Simulation summary

Si-N bond breaking by H2O in the water-solvated Si(NH₂)₃-N(CH₃)SiH₃ cluster model of SiCN, 3 further explicit waters, in pure water, associative path by ωB97M-V/SMD//B3LYP-D4 (remark: this method missed its lab check) => E_el(INT3, adduct) − E_el(separated reactants) -5.8 kJ/mol, E_el(TS4, Si–N cleavage) − E_el(separated reactants) 8.7 kJ/mol, product complex (PC) electronic energy relative to infinitely separated reactants -105.0 kJ/mol
an isolated pair of neutral O and V atoms, lowest electronic state found, relative to the separate atoms by scalar-relativistic CCSD(T) (remark: not checked against measurements) => interatomic potential energy U(r) at r = 0.9 Å 34.19 eV, interatomic potential energy U(r) at r = 1 Å 17.49 eV, interatomic potential energy U(r) at r = 1.1 Å 7.268 eV, interatomic potential energy U(r) at r = 1.2 Å 0.838 eV, interatomic potential energy U(r) at r = 1.3 Å -3.053 eV, interatomic potential energy U(r) at r = 1.4 Å -5.175 eV
HfF4(100) with one added HfF4 unit, reaction Hf(TMEDA)* + 4 F* → HfF4(TMEDA)(g) (TMEDA = tetramethylethylenediamine) at the added Hf atom (originally bonded to 6 F), 1.52 nm² cell by HSE06-D3(BJ)//r²SCAN+rVV10 (remark: not checked against measurements) => etch product desorption energy 2.49 eV
cuprite dicopper oxide, K at an interstitial site (Kᵢ) by DFT-r2SCAN (remark: the guest may have taken a host atom's site; this charge state isn't settled) => nearest-neighbour K–O distance, charge state +1 2.43 Å